Computed values

ScHf2NbO8 (C2) by HSE06 hybrid DFT → calculated largest energy gap near the Fermi level 4.877 eV, calculated E_gap (HOMO-LUMO) 4.877 eV